Computed values

1. intermetallic Sc₂Co₂Sn (space group Cmmm): DFT-r2SCAN real dielectric function ε_1(633 nm) 3.2, imaginary relative permittivity (2nk) at 633 nm 20
2. intermetallic TaNb₂Au₂ (space group I4/mmm): DFT-r2SCAN real dielectric function ε_1(633 nm) 7.8, imaginary relative permittivity (2nk) at 633 nm 25